Simulation summary

gas-phase oxidative addition CuCp + H2O → CuHCp(OH) | CCSD(T)//ωB97X-D3(BJ) (remark: the same calculation in ωB97M-V missed its lab check on activation energies; its basis overbinds saddles with such heavy atoms, so the barrier is probably too low) | singlet TS enthalpy relative to isolated reactants (T = 298 K) 55.3 kJ mol⁻¹
disilicon dinitride oxide (Cmc2₁), cleavage along the (110) plane, sinoite structure, axes c < b < a, cut between atomic planes 1.47 Å apart, N-terminated on both sides | r²SCAN (remark: not checked against measurements) | work of cleavage into two relaxed (1×1) surfaces 4.07 J m⁻² | unrelaxed work of separation (both surfaces combined) 5.74 J m⁻² | theoretical cohesive strength for rigid-block separation 44.9 GPa | critical opening δ_c at peak cohesive stress 0.45 Å | unrelaxed cleavage energy per broken bond 4.54 eV
a-GaZnO (Ga:Zn = 1:5), O atom (neighbours Ga at 1.79 Å (which has 4 O), Zn at 1.92 Å (3 O), Zn at 1.93 Å (4 O); 2.71 Å from the defect) at an O vacancy (charge 0; the missing O was bonded to 1 Ga and 2 Zn; nearest metals Ga at 1.6 Å, Zn at 1.6 Å, Zn at 1.7 Å, Zn at 3.2 Å and Ga at 3.3 Å) | r²SCAN with a full core hole (remark: such values missed their lab check; a learned potential made the glass) | chemical shift of the O K absorption edge onset vs. the same atom with the defect absent -0.08 eV | ΔE_centroid (O K-edge XAS, relative to the same atom without the defect) -0.07 eV
CF₄ adsorbed on fluorinated anatase TiO₂(101), with 5.2 terminal F and 5.2 bridging F per nm², adsorbed as the whole molecule, 0.86 per square nanometre | r²SCAN+rVV10 (remark: not checked against measurements) | adsorption energy, defined as E(adsorbate/surface) − E(surface) − E(free adsorbate) -0.24 eV
gallium(III) nitride, defect pair of Ga-site Ge and Ga-site Li, ground-state structure at each charge state q | r²SCAN (remark: not checked against measurements) | V_rel (q = -1, E_F = VBM) -0.6 Å³ | relaxation volume in charge state -1 with the Fermi level at the conduction band minimum -6.3 Å³ | dE_f/dε_∥ ((001) biaxial strain, tension positive, charge state -1, E_F = E_VBM) 33 meV/% | dE_f/dε for uniaxial stress ∥ [100] (ε > 0 in tension, q = -1, E_F = E_VBM, min. over orientations) 10 meV/% | max. dE_f/dε over orientations (uniaxial stress ∥ [100], tensile ε > 0, q = -1, E_F = E_VBM) 12 meV/%
decomposition of adsorbed CH₃N(CH)NH₂ to adsorbed CH₃NCH and adsorbed NH₂ on the W(110) surface | r²SCAN+rVV10//rev-vdW-DF2 (remark: the same calculation in rev-vdW-DF2 missed its lab check) | activation energy from the adsorbed reactant 0.41 eV
reaction Mo((CH3)3CNH)((CH3)3CN)(NH)* → Mo((CH3)3CNH)((CH3)3CN)N* + H* on Mo/N-terminated β-Mo2N(001) | RPBE//rev-vdW-DF2 | activation energy from the adsorbed reactant 0.92 eV
gas-phase ligand exchange CoCl₂ + HN(CH₃)₂ → Co(N(CH₃)₂)Cl + HCl | ωB97X-D3(BJ) | molar reaction entropy Δ_rS at T = 298 K and p = 1 bar 6.2 J/(mol K) | ZPE contribution to the enthalpy of reaction -15.6 kJ mol⁻¹
monoclinic zirconium oxide, defect pair of O-site Cl and an O monovacancy, charge 0, spin 1/2, on the O site with 3 Zr at a mean 2.09 Å and the O site with 3 Zr at a mean 2.09 Å, about C1 symmetry, nucleus: O with 4 Zr at 2.11 to 2.29 Å, 2.11 Å from the atom with the most spin | DD-PBE0 on HSE06 geometries | ¹⁷O hyperfine coupling (A_xx + A_yy + A_zz)/3 0.36 MHz | anisotropic ¹⁷O hyperfine coupling constant b (A∥ = a + 2b) -6.78 MHz | ¹⁷O quadrupole coupling constant -0.39 MHz | integrated spin magnetization in the atom's Voronoi volume 0.074 electrons
bare bixbyite In2O3(111), etch step SF4(g) → F (on 2 In) + SF3 (on 1 O) (SF4 breaking its S-F bond), 1.78 nm² cell | r²SCAN+rVV10 (remark: not checked against measurements; no saddle was found; the barrier from the intact adsorbed state is unknown) | E_a from the start of the path 0.00 eV
breakdown of CC(O)O already adsorbed on iridium (100) into CO₂* and adsorbed C | r²SCAN+rVV10//rev-vdW-DF2 (remark: the same calculation in rev-vdW-DF2 missed its lab check) | activation energy from the adsorbed reactant 0.63 eV
a-InGaZnO₄ (6.9 OH/nm²), band of the antisymmetric C-H stretch of CH3 bonded to Sn (6 modes per cell) at the reacting site before the step O-SnMe3* + H2O → O-SnMe2(OH)* + CH4 (earlier: SnMe4 binds at O-H and loses Me as CH4), computational cell 1.2 nm² in area | r²SCAN+rVV10 (remark: such values missed their lab check in r2SCAN+rVV10; one small patch, and a learned potential made the glass) | harmonic frequency ω of the band's lowest-frequency mode 3111 cm-1 | highest harmonic normal-mode frequency within the band 3150 cm-1 | vibrational wavenumber (harmonic, probing field normal to the surface) 3121 cm-1 | ω_harm (E ∥ surface) 3135 cm-1
magnesia(111) slab (Fm3̄m), Mg atom 0.88 Å below the topmost atom on the O-terminated face of a relaxed 17.0 Å thick (1×1) slab, opposite face Mg-terminated, cleaved between planes 1.21 Å apart | r²SCAN (remark: may depend on the slab's thickness) | z − z_bulk (z along the outward surface normal) 0.04 Å | displacement parallel to the surface from the ideal bulk site 0.00 Å | Bader charge 1.66 e | minimum Mg-O distance 1.926 Å | site-resolved magnetic moment 0.00 μ_B
platinum dialuminide (Fm3̄m), Al-site Nb | optB86b-vdW on r²SCAN geometries (remark: not checked against measurements) | heat of solution of niobium (references: bulk Nb and bulk Al) 1.54 eV
γ-InSe (R3m) doped with Br on 3.12% of the Se sites (5.3×10²⁰ cm⁻³), layered bulk, ordered neutral dopant array, 3m site with 3 nearest In in its layer's upper half along z, undoped-host r2SCAN+rVV10 cell, no SOC | r²SCAN on r²SCAN+rVV10 geometries (remark: the same calculation in HSE06 missed its lab check; another form is close in energy, and other methods may prefer it) | m_opt,∥c (undoped host, RBA, matched electron concentration) 0.324 m₀ | optical effective mass normal to c of the undoped host at the same electron density in the rigid-band approximation 0.357 m₀
clean (010) face of orthorhombic NiSi (Pnma, shortest axis b), C atom (bonded to H and 2 C, and to Si of the surface) of intact adsorbed CoCp2, θ = 0.89 nm⁻² | r²SCAN on r²SCAN+rVV10 geometries (remark: the thin slab distorts; the surface is metastable, as it has a lower form; partly dissociated, with a bond stretched by over 18%; a bond of the surface opens) | Bader charge on C in the ground state -0.55 e | Bader charge on C in the core-hole state, including the charge of the hole -1.37 e | ΔN_Bader of the adsorbate (core-hole state minus ground state, overestimates charge transfer) 0.69
polar orthorhombic (Pca21) HfO2 with La on 3.12% of the cation sites and H on 1.56% of the anion sites, stress-free, one quasi-random Hf31LaO63H cell | r²SCAN+rVV10 | mean static relative permittivity at constant strain 21.1 | clamped static relative permittivity along a (long axis) 18.8 | κ along b (static, fixed strain) 22.8 | static dielectric constant along the polar c axis at fixed strain 21.8
reaction of RuCl₄ with HCOOH to form Ru(HCOO)Cl₃ and HCl in the gas phase | PBE0-D3(BJ)//ωB97X-D3(BJ) (ωB97X-V for some structures) (remark: the same calculation in ωB97M-V missed its lab check on transition metals' reaction enthalpies; a ground state's spin is unsure) | ΔH_rxn at 298 K 20.1 kJ mol⁻¹
Al₀.₂₅Ga₀.₇₅N with Si₃N₄ films on its polar faces, Al atom (bonded to 1 H at 1.76 Å and 4 N at 1.94 to 1.99 Å; bonded to the added H; 4.0 Å into the Al0.25Ga0.75N from the interface at the N face (000-1) of Al0.25Ga0.75N) at interstitial H (charge -1; 4.6 Å into the Al0.25Ga0.75N from the interface at the N face (000-1) of Al0.25Ga0.75N) in a stack | PBEsol ΔSCF on HSE06 geometries (remark: atoms' shifts narrowly missed their lab check; one small model of the interface; the frozen core made Al's shifts 12% off in test molecules) | change in the same atom's Al 2p binding energy on introducing the defect -0.63 eV | initial-state term of ΔE_B(Al 2p) relative to the same atom in the defect-free model -0.56 eV | final-state (screening) contribution to the Al 2p binding energy shift relative to the same atom in the defect-free structure -0.07 eV
elemental silicon, defect pair of a substitutional Ga impurity and a substitutional Zn impurity, net spin moment: 1 μB for charge 0, 0 μB for charge -1 | DD-r²SCAN (remark: depends on the cell's size; such values missed their lab check) | structural relaxation energy of the q = 0 state from the atomic positions of the q = -1 state 0.03 eV | Huang–Rhys factor in charge state 0, starting from the geometry of charge state -1 1.6 | effective harmonic phonon energy of the q = 0 potential energy curve in the 0/-1 configuration coordinate diagram 21 meV | structural relaxation energy of the q = -1 state from the atomic positions of the q = 0 state 0.06 eV | Huang–Rhys factor in charge state -1, starting from the geometry of charge state 0 2.4 | effective harmonic phonon energy of the q = -1 potential energy curve in the 0/-1 configuration coordinate diagram 26 meV
SiH₂I₂(ads) → SiHI₂(ads) + H(ads) on NiSi₂(111) (Si termination, Ni precoverage 15.6 nm⁻²), slab area 1.15 × 10⁻¹⁴ cm² per cell | harmonic transition-state theory on optB88-vdW//rev-vdW-DF2 (remark: the same calculation in rev-vdW-DF2 missed its lab check on clean surfaces' barriers; an adsorbed state may be short-lived; it may split as it lands) | log10 of the forward rate constant in s⁻¹ at 200 °C 11.8 | log10 of the forward rate constant in s⁻¹ at 300 °C 12.1 | log10 of the forward rate constant in s⁻¹ at 400 °C 12.2
pristine (111) facet of Pt, ordered monolayer of the carboxylic acid C12H25NO2 (R-COOH → RCOO* + ½ H2, R = 11-aminoundecyl), Γ = 5 molecules nm⁻², 1/cell | r²SCAN+rVV10 on rev-vdW-DF2 geometries (remark: not checked against measurements) | grafting energy per molecule from the vapour onto the ungrafted surface (favourable when negative) -1.36 eV | substrate work function before coating 5.84 eV
hydroxylated β-Ga2O3(010), with 5.8 terminal OH and 5.8 bridging OH per nm², reaction O-H* + O-GaCl2* → (O)2GaCl* + HCl (later ligand exchange; following O-H* + GaCl3 → O-GaCl2* + HCl; the grafted Ga is bonded to one O and two OH of the surface), 1.37 nm² cell | r²SCAN+rVV10 (remark: the saddle may be that of another motion) | d(H–Cl) at the TS (bond formed) 1.29 Å | TS bond length of the O–H bond that is cleaved 2.51 Å | TS bond length of the shorter of the two Ga–Cl bonds that are cleaved 3.98 Å | transition-state interatomic distance of the Ga–Cl bond broken in the reaction, larger of two values 4.19 Å | lower bound on ν‡ (imaginary mode, absolute value) 207 cm-1
a-InGaZnO (In:Ga:Zn = 2:1:3), O atom (bonded to 2 Ga and 1 Zn; 3.17 Å from the defect) at an O vacancy (charge +2; the missing O was bonded to 2 Ga and 1 Zn; nearest metals Ga at 1.4 Å, Zn at 2.2 Å, Ga at 2.5 Å, Zn at 2.7 Å and Zn at 2.8 Å) | r²SCAN (remark: such values missed their lab check; a learned potential made the glass; includes a lasting rearrangement of the glass) | ¹⁷O C_Q -3.18 MHz | quadrupolar asymmetry parameter η_Q 0.88